DFT results

Q: What does LAK on r²SCAN geometries give for an O atom (bonded to 3 In and 1 Ga; 3.58 Å from the defect) at interstitial H (charge -1; as H on metal; nearest metals Ga at 1.7 Å, In at 2.0 Å, Ga at 2.7 Å, In at 3.3 Å and In at 3.3 Å) in a-In-Ga-O (cation ratio In:Ga = 1:1) (remark: such values missed their lab check; a learned potential made the glass; usually not the lowest form at this charge; the sign means little, as η is near 1)?
A: The ¹⁷O QCC (C_Q) is 2.05 MHz.

Task: estimate the r2SCAN meta-GGA result for S substituting for Al at the metastable form of the coincidence interface of RuAl(110) with O-terminated α-quartz SiO2(0001) (solute replacing Al, d = 2.7 Å from the interface plane, solute density 1/1.26 nm⁻², coincidence cell 10:6, twist 0°, ε(SiO$_{2}$) = 1.1%, -1%) (remark: not checked against measurements; an idealized interface, with no sites tried inside the SiO2; the partner has distorted; the clean interface may be only metastable; may not be fully relaxed; the host has moments that may be an artifact; the interface was relaxed in a higher electronic state).
Answer: impurity segregation energy with respect to a substitutional lattice site in bulk RuAl (negative if bound) -0.59 eV

Q: What does optB88-vdW//r²SCAN+rVV10 give for the reaction PH3 → PH2* + H* (with the H going to the surface's O, opening one of the surface's Si-O bonds) on amorphous SiO2 with 4.1 OH per nm² (1.45 nm² cell) (remark: r2SCAN+rVV10 missed its lab check on barriers; one patch of a glass that a learned potential made; the slab has a lower form)?
A: The E$_{a}$ from the adsorbed state is 2.44 eV and the transition-state energy relative to the separated reactants is 1.88 eV.

Q: What does r2SCAN meta-GGA give for a defect pair of aluminum substituting for hafnium and aluminum substituting for zirconium in HZO in Pc (polar orthorhombic phase, alternating Hf/Zr (001) layers, charge state -2) (remark: such values missed their lab check, which had only other elements)?
A: The initial-state ΔBE(Zr 3d) vs. defect-free crystal (single atom at r = 2.8 Å from defect center) is -0.53 eV, the initial-state ΔBE(Hf 4f) vs. defect-free crystal (single atom at r = 3.0 Å from defect center) is -0.65 eV and the initial-state ΔBE(Hf 4f) vs. defect-free crystal (single atom at r = 5.3 Å from defect center) is -0.24 eV.

Task: estimate the rev-vdW-DF2 result for Al(CH$_{3}$)$_{3}$ adsorbed on the Ni (111) facet (remark: this method missed its lab check on binding energies; some starts fell apart, so it may be short-lived).
Answer: G$_{ads}$ (harmonic), 10 Pa, 200 °C -0.16 eV, G$_{ads}$ (harmonic), 10 Pa, 300 °C 0.12 eV and G$_{ads}$ (harmonic), 10 Pa, 400 °C 0.38 eV

Q: What does r²SCAN+rVV10 give for one H2 molecule on free-standing graphene with a single C vacancy (dissociated and chemisorbed) (remark: one such state, which may not be the lowest)?
A: The center-of-mass distance from the midplane of the sheet is 0.00 angstrom, the centre-of-mass distance from the centre of the defect measured parallel to the sheet is 0.27 angstrom, the Bader charge of the molecule's atoms together is 0.20 e, the nearest H–C distance (H in the molecule, C in the sheet) is 1.08 angstrom, the H-H distance between the molecule's formerly bonded atoms is 1.916 Å and the maximum displacement magnitude u$_{max}$ among sheet atoms is 0.56 angstrom.

Q: What does LAK + Boltzmann transport with a constant mean free path give for Pd$_{5}$InP in P4/mmm (DFT-r2SCAN optimised crystal structure) (remark: not checked against measurements)?
A: The transverse ordinary magnetoresistance Δρ/ρ$_{0}$ (three-axis mean, B × mean free path = 100 T·nm) is 1.0 %, the transverse ordinary magnetoresistance Δρ/ρ$_{0}$ (three-axis mean, B × mean free path = 1000 T·nm) is 39 %, the orbital Δρ$_{∥}$/ρ$_{0}$ averaged over three axes at Bℓ = 100 T·nm is 0.24 % and the orbital Δρ$_{∥}$/ρ$_{0}$ averaged over three axes at Bℓ = 1000 T·nm is 9.1 %.

Task: estimate the rev-vdW-DF2//r²SCAN+rVV10 result for the reaction O-H* + O-Hf(MeCp)2(OMe)* → (O)2Hf(MeCp)2* + MeOH (later ligand exchange; following O-H* + Hf(MeCp)2Me(OMe) → O-Hf(MeCp)2(OMe)* + CH4; the grafted Hf is bonded to one O of the surface) on hydroxylated monoclinic HfO$_{2}$($\bar{1}$11) with 2.3 terminal and 2.3 bridging OH/nm² (surface cell area 1.31 nm²) (remark: not checked against measurements; other bonds change too).
Answer: energy change of reaction, final state = separated products 1.80 eV, energy change of reaction up to the adsorbed products 1.29 eV and desorption energy of the volatile product 0.51 eV